First-principles data

At the rev-vdW-DF2 level, the band of the skeletal bend at Mo bonded to five F and two O (mixed with the skeletal bend at Hf bonded to F and six O; the lower in wavenumber of 2 such; one mode per cell) at the reacting site after the step O-H* + MoF6 → O-MoF5* + HF on hydroxylated m-HfO₂(1̄11) surface (OH coverage: 2.3 nm⁻² terminal, 2.3 nm⁻² bridging) (simulation cell of 1.3 nm²) (remark: such values missed their lab check in r2SCAN+rVV10; other bonds also changed, which the equation doesn't show; the product may have lower forms; less sure, as it couples to atoms that were held) shows a harmonic wavenumber of 305 cm-1.
At the PBEsol at r2SCAN's lattice level, a nitrogen antisite on the gallium site (N_Ga) in GaN (charge +3, Cs symmetry, local vibrational mode: the highest of 6, mainly a stretch of N-N) shows a harmonic wavenumber of 1125 cm-1.
According to r2SCAN+rVV10, the band of the O-H stretch of weakly hydrogen-bonded OH bonded to Si (the highest in wavenumber of 3 such; 2 modes per cell) at the reacting site after the step Hf-O-H* + ZrCl4 → Hf-O-ZrCl3* + HCl (earlier: HfCl4 binds at O-H and loses Cl as HCl, then H2O replaces the grafted group's Cl with OH, releasing HCl (three times)) on α-cristobalite SiO₂(101) surface with 4.9 single silanol groups per nm² (simulation cell of 1.6 nm²) (remark: such values missed their lab check in r2SCAN+rVV10; the product may have lower forms) has a harmonic wavenumber (intensity-weighted mean) of 3763 cm-1 and a harmonic wavenumber with D in place of H of 2741 cm-1.
At the rev-vdW-DF2 level, the band of the Ge-Si stretch of SiH3 bonded to Ge (one mode per cell) at the reacting site before the step SiH3* → SiH* + H2(g) (at two bonded surface atoms (Ge-SiH3 and Ge-H)) on otherwise H-terminated Si(110) (simulation cell of 1.3 nm²) shows a harmonic wavenumber of 328 cm-1.
According to r2SCAN+rVV10, the band of the antisymmetric Mo-O stretch of O bonded to Mo and Ti (one mode per cell) at the reacting site after the step MoO2Cl* → MoO2* + Cl* (earlier: MoO2Cl2 dissociates at its bond to Cl) on bare anatase TiO2(101) (1.2 nm² cell) (remark: such values missed their lab check in r2SCAN+rVV10; the product may have lower forms) has a harmonic wavenumber of 769 cm-1.
According to PBEsol at r2SCAN's lattice, a hydrogen–magnesium defect pair (Hᵢ–Mg_Ti) in tetragonal SrTiO₃ (charge -1, Cs symmetry, local vibrational mode: the 3rd highest of 3, a bend or wag of H across its bond to O) (remark: the perfect host has unstable modes in r2SCAN) has a harmonic wavenumber of 997 cm-1.
At the rev-vdW-DF2 level, the band of the symmetric C-H stretch of CH3 bonded to N (6 modes per cell) at the reacting site after the step O-H* + Hf(NMe2)4 → O-Hf(NMe2)3* + HNMe2 on β-Si₃N₄(0001) with 6.0 OH/nm² and 6.0 NH/nm² (simulation cell of 1.5 nm²) (remark: such values missed their lab check in r2SCAN+rVV10; the product may have lower forms) shows a harmonic wavenumber (intensity-weighted mean) of 2870 cm-1.
According to r2SCAN+rVV10, the band of the C-O stretch of O bonded to C and two Mo (the 3rd highest in wavenumber of 3 such; one mode per cell) at the reacting site after the step Ru(dmbd)(CO)3 → Ru(dmbd)(CO)2* + CO* (dmbd = 2,3-dimethylbutadiene) on bare Mo(110) surface (simulation cell of 1.1 nm²) (remark: such values missed their lab check in r2SCAN+rVV10; the product may have lower forms) has a harmonic wavenumber of 1111 cm-1 and a harmonic wavenumber with D in place of H of 1110 cm-1.
According to r2SCAN+rVV10, a loss peak (mostly the antisymmetric N-C stretch of CH2 bonded to C and N) in the infrared difference spectrum (after less before, reacting groups only, field normal to the surface, 20 cm-1 line width) of the step O-SiH2(NEt2)* + H2O → O-SiH2(OH)* + HNEt2 (earlier: SiH2(NEt2)2 binds at O-H and loses NEt2 as HNEt2) on a-InGaZnO₄ surface at a coverage of 6.9 OH/nm² (simulation cell of 1.2 nm²) (remark: such values missed their lab check in r2SCAN+rVV10; one small patch, and a learned potential made the glass; the product may have lower forms) has a harmonic wavenumber of 1178 cm-1.
According to RPBE, a phosphorus–oxygen defect pair (P_Se–O_Se) in 2H-WSe₂ (2H polytype, at the measured lattice, charge 0, C1 symmetry, local vibrational mode: the 3rd highest of 7) has a harmonic wavenumber of 467 cm-1.
At the PBEsol level, the band of the antisymmetric C-H stretch of CH3 bonded to N (the higher in wavenumber of 2 such; one mode per cell) at the reacting site after the step SiMe3(NMe2) → SiMe3* + NMe2* on pristine hexagonal La₂O₃(0001) (simulation cell of 1.2 nm²) (remark: such values missed their lab check in r2SCAN+rVV10; the product may have lower forms) shows a harmonic wavenumber of 2935 cm-1.
According to PBEsol, the band of the antisymmetric C-H stretch of CH3 bonded to N (2 modes per cell) at the reacting site after the step SiMe3* → SiMe2* + Me* (earlier: SiMe3(NMe2) dissociates at its bond to NMe2) on bare Ru(0001) surface (simulation cell of 1.0 nm²) (remark: such values missed their lab check in r2SCAN+rVV10; the product may have lower forms) has a harmonic wavenumber (intensity-weighted mean) of 2954 cm-1.